## unsupported 6-cation-layer (001) slab cleaved from ferroelectric o-Hf0.5Zr0.5O2 (Pca21), polar axis c, Hf and Zr in alternate planes, at +1.5% biaxial strain, bare, faces named by its polarization as cut
r²SCAN+rVV10 results
remark: not checked against measurements; the film left that phase as it relaxed, and what it became depends on the search
⟨M–O⟩ bond length of 3-coordinated O at the negative polar (P⁻) termination: 2.05 Å
Bader charge averaged over O atoms bound to 3 cations on the face with negative polarization charge: -1.28 e

## unsupported (010) nanosheet comprising 6 cationic layers of orthorhombic Pbcn-ZrO2, indexed with a = 5.0 Å, b = 5.6 Å, c = 5.2 Å, no adsorbates
r²SCAN+rVV10 results
remark: not checked against measurements; the Pbcn crystal isn't quite a minimum; it may have no barrier to the lower form; only metastable
mean cation–O bond length for 3-coordinate O at the surface: 2.05 Å
mean Bader charge qB of μ_3-O at the surface: -1.29 e

## (0001)-cut slab of B4 (wurtzite, P63mc) ZnO with 6 cationic layers and vacuum on both sides, 2×2 slab, Cl⁻ on the positive side and H⁺ on the negative side, each at a coverage of 1 per 36 Å²
r²SCAN+rVV10 results
remark: not checked against measurements
⟨M–O⟩ bond length of 3-coordinated O at the negative polar (P⁻) termination: 1.87 Å
Bader charge averaged over O atoms bound to 3 cations on the face with negative polarization charge: -1.23 e
mean bond distance to the cations for 3-coordinate OH on the negatively polarised face: 2.03 Å
average Bader charge of OH coordinated to 3 cations on the negatively polarized surface: -0.64 e